Simulation summary

Within DFT-PBEsol, Ba2CdSe2F2 (space group P-4m2) (+1.2% shear strain between [100] and [001]) is found to have a direction-averaged hole mass m_h (harmonic mean) of 0.763 m_0, an optical transition energy (median) of 5.438 eV, a ΔE vs. the undeformed cell of 0.344 meV atom⁻¹ and a shear stress τ of 0.378 GPa.
Se6 Sn1 Ti2 (space group P-31m) (shear strain of +2.4% between the [11-20] and [1-100] directions) was studied in DFT (LDA), where its calculated band gap E_g equals 0.00 eV.
Ba2 Co1 K1 N1 (space group P4/mmm) was studied in DFT (LDA), where its average volume per atom equals 24.4 Å3/atom.
Ti4 V5 (space group I4/mmm) was studied in PET-OMat-S (machine-learned potential), where its ΔE_f equals 0.07 eV/atom.